Simulation summary

ZnTe (F-43m), in tension along [110], other stresses relaxed by r2SCAN meta-GGA → d(Zn–Te) of the most stretched bond at tensile strain ε = 27.5% 2.969 Å, d(Zn–Te) of the most stretched bond at tensile strain ε = 30% 3.003 Å, d(Zn–Te) of the most stretched bond at tensile strain ε = 32.5% 3.040 Å